Computed values

HSE06 predicts that monoclinic Tl$_2$UPuSe$_4$ (P2/m, monoclinic) has a calculated band gap of 1.26 eV.
r2SCAN+rVV10 predicts that triclinic C$_{13}$H$_{11}$ClN$_2$O$_2$ (P-1, triclinic) has an electrons per atom (filled shells, C 2p) of 2.7, a band centre from the valence band top (filled shells, C 2p) of -5.02 eV, an electrons per atom (filled shells, H 1s) of 0.6, a band centre from the valence band top (filled shells, H 1s) of -5.89 eV, an electrons per atom (filled shells, O 2p) of 4.7 and a band centre from the valence band top (filled shells, O 2p) of -3.14 eV.
r²SCAN gives monoclinic Pd$_8$Ge$_2$Se (C2/m, monoclinic) a plasma frequency of 4.03 eV, a rms Fermi velocity of 5.43 ×10⁵ m/s, a resistivity times mean free path of 17.4 ×10⁻¹⁶ Ω m², a lowest plasma frequency of 3.13 eV, a highest plasma frequency of 4.43 eV and a resistivity times mean free path along best axis of 14.1 ×10⁻¹⁶ Ω m².
r²SCAN predicts that monoclinic MoCr$_5$Rh$_6$ (P2/m, monoclinic) has a resistivity times mean free path along worst axis of 15.3 ×10⁻¹⁶ Ω m².
r²SCAN gives C2K2O6Rb (R-3m, No. 166) a reflectance (450 nm) of 3 %, a reflectance (550 nm) of 4 %, a reflectance (633 nm) of 8 % and a reflectance (650 nm) of 12 %.
r2SCAN+rVV10 predicts that monoclinic CrMo$_2$Te$_6$ (C2/m, monoclinic) has a mean Bader basin volume (Cr) of 12.0 Å³, a mean Bader basin volume (Mo) of 15.6 Å³ and a mean Bader basin volume (Te) of 31.2 Å³.
r²SCAN gives Ag2Zn2Ga3 (C2/m) an electrons per atom (filled shells, Ag 4d) of 9.8, a band centre from the Fermi level (filled shells, Ag 4d) of -5.44 eV, an electrons per atom (filled shells, Zn 3d) of 10, a band centre from the Fermi level (filled shells, Zn 3d) of -7.81 eV, an electrons per atom (filled shells, Ga 4s) of 1.4 and a band centre from the Fermi level (filled shells, Ga 4s) of -6.24 eV.
r²SCAN gives MgPd6Sn (P4/mmm) an electrons per atom (filled shells, Pd 4d) of 9.4, a band centre from the Fermi level (filled shells, Pd 4d) of -2.58 eV, an electrons per atom (filled shells, Sn 5s) of 1.4, a band centre from the Fermi level (filled shells, Sn 5s) of -7.54 eV, an electrons per atom (filled shells, Sn 5p) of 2.4 and a band centre from the Fermi level (filled shells, Sn 5p) of -4.23 eV.